First-principles data

r2SCAN+rVV10+SOC gives P replacing C (next to 2 Nb, 2 Ta and 2 Ti) in ordered TiTa0.5Nb0.5C2 (I4/mmm) (1-in-16 replacement) a DOS within ~0.4 eV of EF of 0.279 states/eV per atom. r2SCAN meta-GGA predicts that Pd4TiSc3 (Fmmm) has a DOS within ~0.4 eV of EF of 0.857 states/eV per atom. r2SCAN meta-GGA gives In replacing Cu (site 2 of 2) in famatinite Cu3SbS4 (I-42m) (1-in-12 replacement) a DOS within ~0.4 eV of EF of 0.339 states/eV per atom. HSE06 hybrid DFT gives a neutral Co-site vacancy in InCoRhSc (F-43m) (supercell of 32 atoms) a DOS within ~0.4 eV of EF of 0.263 states/eV per atom. BEEF-vdW predicts that Sc replacing Zr in Cu4ZrMg3 (R-3m) (1-in-4 replacement) has a DOS within ~0.4 eV of EF of 0.460 states/eV per atom. DFT (PBEsol) predicts that a neutral Sr vacancy in SrPt3P (C2/m) (30-atom cell) has a DOS within ~0.4 eV of EF of 0.400 states/eV per atom. DFT (PBEsol) predicts that fluorite-type In2Au has a DOS within ~0.4 eV of EF of 0.342 states/eV per atom. r2SCAN+rVV10 gives a substitutional Si impurity (14-fold site) in delta-Cr (1-in-32 replacement) a DOS within ~0.4 eV of EF of 0.722 states/eV per atom. r2SCAN meta-GGA predicts that a neutral N-site vacancy in FeSr3N3 (P63/m) (supercell of 28 atoms) has a DOS within ~0.4 eV of EF of 0.189 states/eV per atom, a near-EF spin polarization of -7.87 %, a M_tot per cell of 0.947 μB and a largest atomic spin magnetic moment of 2.595 μB. HSE06 hybrid DFT gives Pd replacing Pt in Pt2B (P63/mmc) (1-in-16 replacement) a DOS within ~0.4 eV of EF of 0.390 states/eV per atom. WC predicts that Ca replacing Ba in AgBaO2 (P4/mmm) (25% Ca doping) has a DOS within ~0.4 eV of EF of 0.208 states/eV per atom. MS0 gives NbIr8 (I4/mmm) a DOS within ~0.4 eV of EF of 0.893 states/eV per atom. r2SCAN meta-GGA gives Zr4Ir4SiGe3 (Pm) a DOS within ~0.4 eV of EF of 0.515 states/eV per atom, a G_VRH of 102.2 GPa, a Hill-averaged Young's modulus of 262.0 GPa, a mixing energy relative to ZrIrGe and ZrIrSi in the Pnma structure of -2.932 meV/atom, an isotropic Poisson ratio (VRH) of 0.282 and an aggregate compressional wave velocity VP of 5.409 km/s. DFT (PBEsol) gives a neutral native Sr interstitial in ZnRh2Sr3 (R-3c) (supercell of 24 atoms) (remark: doubtful: the average over energy may be far from the value at the Fermi level itself, and can even change the other way) a DOS within ~0.4 eV of EF of 0.475 states/eV per atom. r2SCAN meta-GGA predicts that a neutral C-site vacancy in rock-salt TaC (supercell of 32 atoms) has a DOS within ~0.4 eV of EF of 0.306 states/eV per atom. DFT-LDA gives RuIrO4 (I41md) a DOS within ~0.4 eV of EF of 0.488 states/eV per atom. MS-B86bl predicts that Ag substituting for Ta (3-fold site) in TaN (P-62m) (11.1% Ag) has a DOS within ~0.4 eV of EF of 0.251 states/eV per atom. r2SCAN+rVV10 gives a neutral Ni vacancy (5-fold site) in Ca2Ni3AlSi4 (P-4m2) (30-atom cell) a DOS within ~0.4 eV of EF of 0.384 states/eV per atom. HSE06 hybrid DFT predicts that a neutral Zr-site vacancy in AuCo2Zr2 (P4/mbm) (supercell of 30 atoms) (remark: doubtful: the cells may be in different spin or electronic states, so their differences needn't come from the stated change) has a DOS within ~0.4 eV of EF of 0.457 states/eV per atom and a M_tot per cell of 11.39 μB. HSE06 hybrid DFT gives Pb replacing Al in AlRh3 (P4/mbm) (1-in-8 replacement) a DOS within ~0.4 eV of EF of 0.526 states/eV per atom. HISS gives a neutral O-site vacancy in ZnTi3O (Cmcm) (supercell of 30 atoms) a DOS within ~0.4 eV of EF of 0.448 states/eV per atom. DFT (PBEsol) gives Sc replacing Hf in TiHfP (P31m) (1-in-9 replacement) a DOS within ~0.4 eV of EF of 0.754 states/eV per atom. DFT (PBEsol) predicts that Nb substituting for Zr in Y3Zr2N4 (P-3m1) (1 in 8) has a DOS within ~0.4 eV of EF of 0.381 states/eV per atom. DFT-LDA predicts that vanadium replacing Zr (site 1 of 2) in ordered ZrIn0.5Al0.5 (I-4m2) (1-in-18 replacement) has a DOS within ~0.4 eV of EF of 0.654 states/eV per atom. rVV10 predicts that neutral antisite Se on the S sublattice (site 2 of 2) in ordered HfS0.5Se1.25Te0.25 (P3m1) (supercell of 48 atoms) has a DOS within ~0.4 eV of EF of 0.170 states/eV per atom. DFT-LDA gives BiY3Te2 (C2/m) a DOS within ~0.4 eV of EF of 0.443 states/eV per atom. r2SCAN meta-GGA gives Sb substituting for Sn (next to 1 Pt and 1 Sn) in Sr3PtSn3 (P-1) (1 in 12) a DOS within ~0.4 eV of EF of 0.384 states/eV per atom. MS-PBEl predicts that a neutral Sn-on-Au antisite (next to 1 Ag, 6 In and 1 Sn) in AgIn6Au5Sn3 (P1) (30-atom cell) has a DOS within ~0.4 eV of EF of 0.327 states/eV per atom. DFT-LDA predicts that Cu6ScO8 (Fm-3m) has a DOS within ~0.4 eV of EF of 0.426 states/eV per atom. DFT (PBEsol) predicts that ordered Hf0.5Zr2.5CP (Amm2) has a DOS within ~0.4 eV of EF of 0.453 states/eV per atom and a mixing energy relative to Zr3CP and Hf3CP in the Cmcm structure of -5.233 meV/atom. AM05 gives Sb substituting for Ge (next to 2 Ge and 2 Sn) in SnGe (P-4m2) (1 in 16) a DOS within ~0.4 eV of EF of 0.159 states/eV per atom. HSE12 gives Sr substituting for Y (next to 2 Al, 10 Y and 1 Zn) in Y8ZnAl2 (P-1) (1 in 24) a DOS within ~0.4 eV of EF of 0.663 states/eV per atom.